{"formula": "Si–N bond cleavage by aqueous HF2⁻ in the silicon nitride cluster model Si(NH2)2F-NH2", "case": "associative alternative to the lowest reaction path identified, at 1 M etchant with 3 more explicit waters", "xc": "PBE0-D3(BJ)/SMD//B3LYP-D4", "remark": "this method missed its lab check; ωB97M-V's Si-N barriers are far below those from measured etch rates", "Gibbs energy of activation at 25 °C taken as the largest increase from the reactants or any preceding minimum [kJ/mol]": 43.1}
{"formula": "cleavage of the Ge–Si bond by aqueous F⁻ in the GeF3-SiH3 cluster model of SiGe", "case": "associative alternative to the lowest reaction path identified, at 1 M etchant with 3 more explicit waters", "xc": "PBE0-D3(BJ)/SMD//B3LYP-D4", "remark": "this method missed its lab check; rough, as a constrained structure stands in for a saddle; ωB97M-V's barriers for Ge and SiGe are far above those from measured etch rates", "Gibbs energy of activation at 25 °C taken as the largest increase from the reactants or any preceding minimum [kJ/mol]": 156.1}
{"formula": "Si–Si bond rupture in aqueous medium with HF2⁻ as the etching species (silicon represented by the cluster Si(SiH3)2(OH)–SiH3)", "case": "associative alternative to the lowest reaction path identified, at 1 M etchant with 3 more explicit waters", "xc": "ωB97M-V/SMD//B3LYP-D4", "remark": "this method missed its lab check", "Gibbs energy of activation at 25 °C taken as the largest increase from the reactants or any preceding minimum [kJ/mol]": 77.7}
{"formula": "aqueous YCl2(H2O)-OY(OH)2(H2O) + HCl reaction (Y–O cleavage, Y2O3 cluster model)", "case": "extra explicit H2O: 3, etchant: 1 M and pre-associated, path: alternative to the lowest found, first step: metal binds the incoming group", "xc": "r²SCAN-D4/SMD//B3LYP-D4", "remark": "this method missed its lab check; the metal has fewer neighbors than in many solids, so may react far more easily than its film; the metal may hold too few waters; ωB97M-V's barriers on metals are below measured ones; forms with a further bridge, which can be much lower, were left out", "Gibbs energy of activation at 25 °C taken as the largest increase from the reactants or any preceding minimum [kJ/mol]": 61.9}